formula; symmetry; system; theory; remark; result
hexagonal gallium nitride; -; Ge–N complex (Ge_Ga–N_i), net magnetization 1 μB (q = +1), 0 μB (q = 0); r²SCAN + one-dimensional multiphonon theory with HSE06 coupling; "the carrier changes its orbital on the way; from an extrapolated curve; such values missed their lab check badly, and real capture can be far faster"; direct multiphonon hole capture cross-section at 300 K, charge state 0 1.8e-16 cm²
4H-silicon carbide; -; N–N complex (N_C–N_i), at the h site of C, total magnetic moment 1 μ_B for q = +1 and 0 μ_B for q = 0, metastable configuration for q = +1; HISS + one-dimensional multiphonon theory with HSE06 coupling; such values missed their lab check badly, and real capture can be far faster; direct multiphonon hole capture cross-section at 300 K, charge state 0 3.9e-16 cm²
β-silicon nitride; -; Mg–H complex (Mg_Si–H_i), overall spin moment 1 μB when the defect charge is 0, 0 μB when it is -1, metastable arrangement when it is -1; r²SCAN + one-dimensional multiphonon theory with HSE06 coupling; "from an extrapolated curve; near or past the s-wave limit, so it only shows fast capture; such values missed their lab check badly, and real capture can be far faster"; direct multiphonon hole capture cross-section at 300 K, charge state -1 1.2e-13 cm²
monoclinic HfO2; P21/c; C on O's site next to a vacancy of O, on the O site with 3 Hf neighbours at a mean 2.08 Å and the O site with 3 Hf neighbours at a mean 2.08 Å, net spin 1 μB at charge +3 and 0 μB at charge +2, in a metastable form at charge +2; DD-r²SCAN + one-dimensional multiphonon theory with HSE06 coupling; "it has rearranged away from the named sites; one charge is never the lowest (negative U); other routes probably dominate; depends on where the coupling is taken; such values missed their lab check badly, and real capture can be far faster"; electron trapping cross-section at 300 K, direct multiphonon mechanism, trap charge +3 before capture 2.8e-24 cm²
ordered Hf0.5Zr0.5O2; #7; Fe-on-Hf substitution, net magnetization 5 μB (q = -1), 4 μB (q = -2); HISS + one-dimensional multiphonon theory with HSE06 coupling; such values missed their lab check badly, and real capture can be far faster; electron trapping cross-section at 300 K, direct multiphonon mechanism, trap charge -1 before capture 4.7e-24 cm²
α-aluminum oxide; -; Re-on-Al substitution, net magnetization 1 μB (q = -1), 0 μB (q = -2); r²SCAN + one-dimensional multiphonon theory with HSE06 coupling; such values missed their lab check badly, and real capture can be far faster; electron trapping cross-section at 300 K, direct multiphonon mechanism, trap charge -1 before capture 7e-19 cm²